First-principles data

crystal  case  theory  remark  thermodynamically stable charge state for all Fermi levels in the In₀.₅Ga₀.₅As gap [e]
normal As-As bond close to the interface between Al₂O₃ and the As-terminated In₀.₅Ga₀.₅As(001) surface  1.2 Å into the In0.5Ga0.5As from interface 2, the lower As-terminated (001) face of In0.5Ga0.5As against Al2O3, at a site bonded to 1 Al + 1 As + 1 Ga + 1 In  TASK  one site in one model; shallow levels aren't counted; a lower state of another sort isn't counted  0.00